First-principles data

compound & space group & case & functional & remark & result \\
\hline
HfZrCuSi$_4$ & Cmcm, orthorhombic & (001) face, slab thickness = 3.7 Å & r²SCAN & - & average nearest-neighbour interatomic distance 2.423 Å; film thickness measured between the outermost atomic centers 2.671 Å; shortest interatomic contact 2.245 Å \\
Hg$_2$Zn$_2$SeTe$_3$ & Pm, monoclinic & $\mathrm{I_{Se}}$ (site 1 of 2), 1 of 4 replaced & HSE06 & doubtful & theoretical largest energy gap near the Fermi level 0.406 eV \\
titanium (Ti) & P6/mmm, hexagonal & $\mathrm{Co_{Ti}}$ (11-fold site), 1 of 36 replaced & r2SCAN+rVV10 & - & DOS within ~0.4 eV of E$_F$ 1.055 states/eV per atom \\
iron trigallide (FeGa$_3$) & P4$_2$/mnm, tetragonal & $\mathrm{Mn_{Ga}}$ (3-fold site), 1 of 24 replaced & r²SCAN & doubtful & a-axis lattice constant 6.188 Å; c-axis length 6.554 Å; mean dopant-site bond length (CN = 3) 2.511 Å; relative change in volume per atom 0.985 % \\
MgHoSn & I4/mmm, tetragonal & - & HSE06 & - & net magnetic moment μ 1.37 Bohr magnetons per atom \\
Ca$_3$Zn$_8$In$_3$ & C2/m, monoclinic & $\mathrm{Si_{In}}$ (8-fold site), 1 of 6 replaced & r2SCAN+D3(BJ) & - & substitutional energy 0.49 eV \\
Ba$_3$Au$_3$Ag$_2$ & Cmcm, orthorhombic & (110) face, slab thickness = 8.8 Å & PBEsol & - & DOS within ~0.2 eV of E$_F$ 0.594 states/eV per atom \\
Ti$_4$PdS$_8$ & C2/m, monoclinic & - & PBEsol & - & DOS within ~0.4 eV of E$_F$ 0.368 states/eV per atom \\
Ca$_2$PtPd$_3$Ga$_4$ & C222, orthorhombic & $\mathrm{Si_{Ga}}$ (site 2 of 3), 1 of 12 replaced & PBEsol & - & a-axis lattice constant 5.772 Å; b lattice parameter 5.766 Å; c-axis length 10.91 Å; mean dopant-site bond length (CN = 4) 2.445 Å; relative change in volume per atom -0.465 % \\
Ti$_{13}$Mo$_{13}$Si$_2$C$_{24}$ & R3, rhombohedral & close dopant pair & HSE06 & doubtful: it includes the strain energy of another functional's geometry & defect–defect interaction energy (negative if attractive) -3.460 eV \\
Mn$_5$Co$_6$Si & Immm, orthorhombic & - & PBEsol & - & wavenumber of the lowest-lying optical phonon at the Brillouin zone centre (negative if imaginary) 148.6 cm⁻¹ \\
ordered Ge$_{0.625}$Si$_{0.375}$ & Pm, monoclinic & - & evGW@r2SCAN & - & theoretical largest energy gap near the Fermi level 0.660 eV; theoretical gap between the highest occupied and lowest unoccupied levels 0.660 eV \\